Computed values

1. Ge<sub>2</sub>PbS<sub>3</sub> (P-3m1): LAK atomic volume 23 A^3/atom
2. AuPt<sub>2</sub>Sr<sub>6</sub> (P-31m): DFT-r2SCAN atomic volume 39 A^3/atom
3. Bi2SbS4 (Imma), -2% uniaxial strain along [100]: DFT-PBEsol atomic volume 26 A^3/atom
4. CdSnZn2Te4 (I-4), -0.75% biaxial strain in the (001) plane: DFT-PBEsol atomic volume 33 A^3/atom